{"compound": "Sr3AlHO4", "space_group": "I4/mcm", "system": "(101) surface, ending in half a plane of HO2 over Sr, O, SrAl, O, Sr, HO2 and Sr, from the bulk band edges", "method": "HSE06", "electron affinity [eV]": -0.16}
{"compound": "(010) CsVF₄ surface", "space_group": "No. 13", "system": "Cs termination above Cs and 4 F, from the bulk band edges", "method": "HSE06", "electron affinity [eV]": 1.00}
{"compound": "(011) MnCrO₄ surface", "space_group": "No. 63", "system": "4 O termination above Cr, from the bulk band edges", "method": "r²SCAN+U", "electron affinity [eV]": 5.88}
{"compound": "BiMnO(AsO₄)", "space_group": "No. 2", "system": "(001)-oriented surface, a half-occupied layer of O termination above Mn, from the bulk band edges", "method": "HSE06", "electron affinity [eV]": 3.09}
{"compound": "(001) Ba₉Ge₄O surface", "space_group": "No. 87", "system": "Ba₉Ge₄O termination above Ba₉Ge₄O, from the bulk band edges", "method": "HSE06", "electron affinity [eV]": 2.18}
{"compound": "(112̄0) Mn₂GaCr₃Se₈ surface", "space_group": "No. 166", "system": "a half-occupied layer of Se termination above a half-occupied layer of Cr, a half-occupied layer of Se and Mn₂GaCrSe₄, from the bulk band edges", "method": "r2SCAN", "electron affinity [eV]": 5.30}
{"compound": "RbGdS2", "space_group": "R-3m", "system": "(0001) surface, ending in half a plane of Rb over S, from the bulk band edges", "method": "r²SCAN+rVV10", "electron affinity [eV]": -0.71}
{"compound": "BaCu2SnSeS3", "space_group": "P1", "system": "(110) surface, ending in S over S and Cu, from the bulk band edges", "method": "r²SCAN+rVV10", "electron affinity [eV]": 4.24}
{"compound": "(110) FeC₆H₂O₄N₂·2H₂O surface", "space_group": "No. 2", "system": "O termination above 2 H, from the bulk band edges", "method": "r²SCAN+rVV10", "electron affinity [eV]": 4.90}
{"compound": "(1̄13) Ba₄ZrN₄ surface", "space_group": "No. 2", "system": "N (out of Ba₂ZrN₂) termination above Ba (out of BaN), N (out of BaN), Ba₂ZrN (out of Ba₂ZrN₂) and BaN, from the bulk band edges", "method": "r2SCAN", "electron affinity [eV]": 1.06}
{"compound": "(101̄) patronite VS₄ surface", "system": "S (out of 3 S) termination above 2 S (out of 3 S) and S, from the bulk band edges", "method": "r²SCAN+rVV10", "electron affinity [eV]": 3.92}
{"compound": "Ag5InF8", "space_group": "C2/m", "system": "(110) surface, ending in half a plane of Ag over Ag and F, from the bulk band edges", "method": "HSE06", "electron affinity [eV]": 5.41}
{"compound": "(010) SrSe₂O₅ surface", "space_group": "No. 2", "system": "O termination above O and O, from the bulk band edges", "method": "HSE06", "electron affinity [eV]": 3.31}
{"compound": "(110) BeCdSi₂P₄ surface", "space_group": "No. 82", "system": "P termination above BeSi, from the bulk band edges", "method": "r2SCAN", "electron affinity [eV]": 4.23}
{"compound": "TaVO5", "space_group": "Pnma", "system": "(101) surface, ending in half a plane of O over Ta, from the bulk band edges", "method": "r2SCAN", "electron affinity [eV]": 6.60}
{"compound": "(001) double perovskite Ca₂ScSbO₆ surface", "system": "2 O termination above ScSb, from the bulk band edges", "method": "r2SCAN", "electron affinity [eV]": 1.97}
{"compound": "(110) Ba₃Zn₆Si₄TeO₂₀ surface", "space_group": "No. 12", "system": "O (out of ZnO) termination above Te, O, ZnO and O, from the bulk band edges", "method": "HSE06", "electron affinity [eV]": 1.96}
{"compound": "Zn2Fe2OTe3", "space_group": "P-4m2", "system": "(001) surface, ending in half a plane of Te over Fe, Te and Fe, from the bulk band edges", "method": "r2SCAN", "electron affinity [eV]": 5.26}
{"compound": "(110) BaPt₄As₆ surface", "space_group": "No. 15", "system": "a half-occupied layer of Pt termination above Pt, from the bulk band edges", "method": "r2SCAN", "electron affinity [eV]": 4.49}
{"compound": "(110) AgGaCr₄S₈ surface", "space_group": "No. 216", "system": "S (out of CrS) termination above Cr (out of CrS), S, AgGaCr₂S₄, S and CrS, from the bulk band edges", "method": "r2SCAN", "electron affinity [eV]": 4.70}
{"compound": "Mn2TiS6", "space_group": "P-3m1", "system": "(0001) surface, ending in S over Ti, from the bulk band edges", "method": "r²SCAN+rVV10", "electron affinity [eV]": 5.86}
{"compound": "huanghoite-(Ce) (BaCe(CO₃)₂F)", "system": "(0001)-oriented surface, a half-occupied layer of Ba termination above F, from the bulk band edges", "method": "HSE06", "electron affinity [eV]": -0.97}
{"compound": "(011) C₁₃H₁₀CdFNO₅ surface", "space_group": "No. 2", "system": "H termination above CH₂, from the bulk band edges", "method": "r²SCAN+rVV10", "electron affinity [eV]": 3.04}
{"compound": "(210) Mg₂(BO₃)F surface", "space_group": "No. 62", "system": "O₂F termination above O, from the bulk band edges", "method": "HSE06", "electron affinity [eV]": 0.79}